crystal & space group & functional & m_h* (harmonic average over directions) [m_0] \\
\hline
B5P2AsSb2 & R3m & BLYP+D3(BJ) & 0.263 \\